Calculated properties

## triclinic SrMgNi(PO4)2 (P-1)
r2SCAN+U results
elastic stiffness C11: 205 GPa
elastic stiffness C12: 66.2 GPa
elastic stiffness C13: 61.7 GPa
elastic stiffness C22: 79.0 GPa
elastic stiffness C23: 63.3 GPa
elastic stiffness C33: 159 GPa

## rhombohedral Nb2CrMn3 (R-3m)
r²SCAN results
Im ε_inter at ħω = 0.5 eV: 70
Im ε_inter at ħω = 0.75 eV: 46
Im ε_inter at ħω = 1 eV: 37
Im ε_inter at ħω = 1.25 eV: 39
Im ε_inter at ħω = 1.5 eV: 36
Im ε_inter at ħω = 2 eV: 31

## monoclinic Pa2ICl8 (C2/m)
r2SCAN+rVV10 shifted to the HSE06 gap results
589 nm refractive index for polarization 38° off the c-axis: 1.62
refractive index for 589 nm light polarised at an angle of 27° to the a-axis: 1.94
b-axis refractive index at 589 nm: 1.98

## orthorhombic TaCoNiPt (Pmmm)
r²SCAN results
d ln μ/d ln V of the magnetic moment μ: 9.33
modulus of hydrostatic compression: 239 GPa

## hexagonal MoAt3 (P63/mcm)
r2SCAN+rVV10 results
calculated VBM–CBM gap: 1.52 eV

## monoclinic Bi3Mn2O7 (Cm)
HSE results
calculated minimum direct band gap: 1.73 eV
calculated E_gap with SO coupling: 1.49 eV

## Ba2GaRuO6 (Fm-3m)
r²SCAN results
maximum local spin magnetic moment μ_spin within a sphere: 1.52 μ_B

## orthorhombic BaSrPd2In4 (Amm2)
r²SCAN results
Im ε_inter at ħω = 0.5 eV: 51
Im ε_inter at ħω = 0.75 eV: 36
Im ε_inter at ħω = 1 eV: 34
Im ε_inter at ħω = 1.25 eV: 26
Im ε_inter at ħω = 1.5 eV: 17
Im ε_inter at ħω = 2 eV: 16